First-principles data

GFN1-xTB (tight binding) gives ordered W0.5Mo0.5Se2 [P-6m2] ((0001)-plane biaxial strain: +3%) a cell volume per atom of 20.4 Å³ per atom.
PBEsol predicts that TaNbN2 [P-6m2] (-1.2% biaxial strain in the (0001) plane) has a density of states within about 0.2 eV of the Fermi energy of 0.071 states/eV per atom, an E_strain of 8.293 meV per atom and an average in-plane stress (tensile positive) of -10.08 GPa.
PET-OMAD-S+D3(BJ) (machine-learned potential) gives YScAl2O6 [P2_1/c] (external pressure of 7.5 GPa) a cell volume per atom of 10.6 Å³ per atom.
PBEsol predicts that TiSiO4 [Cmmm] ((001)-plane biaxial strain: +1.5%) has a calculated min. direct gap of 1.071 eV.
PBE gives NdFe2Hg4 [Pmn2_1] a cell volume per atom of 21.6 Å³ per atom.
r2SCAN+rVV10 gives KLaSn2O6 [Fm-3m] (remark: doubtful: it includes the strain energy of another functional's geometry) an energy per atom referenced to the P4/mmm structure of 87.05 meV per atom.
PET-OMat-S (machine-learned potential) predicts that Ti3W2Al11 [P4mm] (uniaxial [110] strain of -1.6%) has a cell volume per atom of 15.4 Å³ per atom.
SevenNet-0 (machine-learned potential) gives Sn3STe2 [P-3m1] (+2% uniaxial strain along [0001]) a cell volume per atom of 30.1 Å³ per atom.